DFT results

rock salt Zn0.67Mg0.33O with Ce on 2.08% of the cation sites and compensating vacancies on 2.08% of the cation sites, stress-free, one quasi-random Zn30Mg16CeO48 cell by r²SCAN+rVV10 => effective number of nearest neighbors of Zn 5.9, mean bond distance of Zn to its bonded neighbours 2.126 angstrom, effective number of nearest neighbors of Mg 5.9, mean bond distance of Mg to its bonded neighbours 2.101 angstrom, effective number of nearest neighbors of Ce 5.9, mean bond distance of Ce to its bonded neighbours 2.216 angstrom